DFT results

Task: estimate the rev-vdW-DF2 result for Al(C2H5)3 adsorbed on the Al-terminated RuAl(100) surface pre-covered by 11.2 F nm⁻² (lateral cell area: 1.07 nm²) (remark: this method missed its lab check on clean surfaces; the layer rearranges into a higher form than its reference, and a lower one may exist; it may split as it lands).
Answer: ΔE_ads (negative for stable adsorption) -1.48 eV

Task: estimate the HSE06-D3//r²SCAN+rVV10 result for NO adsorbed on H-terminated Ge(100)-(2×1) with one H per dimer atom (associative (non-dissociative) adsorption at 0.78 nm⁻²) (remark: not checked against measurements; at best metastable, as a reacted form is lower in r2SCAN+rVV10).
Answer: binding energy to the surface (negative if bound) -0.16 eV

Q: What does ωB97M-V//r²SCAN+rVV10 give for bare m-WO3(001) with adsorbed OH (associative (non-dissociative) adsorption at 0.92 nm⁻²) (remark: not checked against measurements)?
A: The binding energy to the surface (negative if bound) is -0.83 eV.

Q: What does rev-vdW-DF2 give for SiH2Cl2 adsorbed on the Si-terminated Mo3Si(110) surface pre-covered by 17.7 Mo nm⁻² (lateral cell area: 1.35 nm²) (remark: this method missed its lab check on clean surfaces; an adsorbed state may be short-lived; it may split as it lands)?
A: The ΔE_ads (negative for stable adsorption) is -1.22 eV.

Task: estimate the rev-vdW-DF2 result for adsorbed cyclo-CH2CH2CH2CH2CH2CH2CH2CH2 on the (100) surface of rhodium (remark: this method missed its lab check).
Answer: ΔE_ads (negative for stable adsorption) -0.87 eV and formation energy with CH4(g) and H2(g) as reference states 4.60 eV

Task: estimate the rev-vdW-DF2 result for CH3* on CH2CHCH2-precovered Ru(0001), 2.9 CH2CHCH2 nm⁻² (lateral cell area: 1.02 nm²) (remark: this method missed its lab check on clean surfaces).
Answer: ΔE_ads (negative for stable adsorption) -2.33 eV and change in adsorption energy relative to the clean surface (positive = weaker binding) 0.16 eV

Task: estimate the HSE06-D3//r²SCAN+rVV10 result for SiMe3(NMe2) adsorbed on bare GaP(110) (associative (non-dissociative) adsorption at 0.80 nm⁻²) (remark: the same calculation in r2SCAN+rVV10 missed its lab check).
Answer: binding energy to the surface (negative if bound) -1.23 eV

Task: estimate the RPBE-D3//r²SCAN+rVV10 result for bare m-ZrO2(-111) with adsorbed C2H2 (associative (non-dissociative) adsorption at 0.75 nm⁻²).
Answer: binding energy to the surface (negative if bound) -0.73 eV

Task: estimate the RPBE//rev-vdW-DF2 result for adsorbed CH3CH2OH on the iridium (111) surface already bearing 1.9 methylcyclopentadienyl groups per square nanometer (lateral cell area: 1.61 nm²) (remark: the same calculation in rev-vdW-DF2 missed its lab check on clean surfaces).
Answer: ΔE_ads (negative for stable adsorption) 0.34 eV

Q: What does optB88-vdW//rev-vdW-DF2 give for SiH4* on Si-terminated TaSi2(10-12) precovered by N(CH3)2* at 3.9 nm⁻² (lateral cell area: 1.53 nm²) (remark: the same calculation in rev-vdW-DF2 missed its lab check on clean surfaces; the layer rearranges into a higher form than its reference, and a lower one may exist)?
A: The ΔE_ads (negative for stable adsorption) is -0.12 eV.

Task: estimate the HSE06-D3//r²SCAN+rVV10 result for adsorbed SiH2I2 on Si(110):H with every surface Si site bearing one H (associative (non-dissociative) adsorption at 0.80 nm⁻²) (remark: not checked against measurements).
Answer: binding energy to the surface (negative if bound) -0.55 eV

Task: estimate the optB88-vdW//rev-vdW-DF2 result for HCl adsorbed on Al/Ir-terminated IrAl(110) precovered with 7.8 Cl per nm² (1.02 nm² cell) (remark: the same calculation in rev-vdW-DF2 missed its lab check on clean surfaces).
Answer: ΔE_ads (negative for stable adsorption) -0.20 eV and change in adsorption energy relative to the clean surface (positive = weaker binding) 0.10 eV

Task: estimate the r²SCAN+rVV10//rev-vdW-DF2 result for Ni(iPr-amd)2 adsorbed on Al/Ni-terminated NiAl(110) precovered with 12.2 Al per nm² (1.64 nm² cell, iPr-amd: N,N'-diisopropylacetamidinate) (remark: the same calculation in rev-vdW-DF2 missed its lab check on clean surfaces; the surface itself rearranges).
Answer: ΔE_ads (negative for stable adsorption) -3.44 eV

Q: What does r²SCAN+rVV10 in VASP give for TaCl5 on GaN(0001) with the top Ga atoms 75% OH- and 25% H2O-covered (associative (non-dissociative) adsorption at 0.95 nm⁻²) (remark: not checked against measurements; the slab has an unscreened polarization field; the surface is metastable, as it has a lower form; a bond of the surface opens)?
A: The binding energy to the surface (negative if bound) is -1.94 eV.

Q: What does RPBE-D3//r²SCAN+rVV10 give for bare m-HfO2(-111) with adsorbed GaCl3 (associative (non-dissociative) adsorption at 0.76 nm⁻²) (remark: not checked against measurements; counts from the monomer, though the vapour can be largely dimers)?
A: The binding energy to the surface (negative if bound) is -2.35 eV.

Q: What does HSE06-D3//r²SCAN+rVV10 give for octafluorocyclobutane adsorbed on bare AlN(10-10) (associative (non-dissociative) adsorption at 1.08 nm⁻²) (remark: not checked against measurements)?
A: The binding energy to the surface (negative if bound) is -0.52 eV.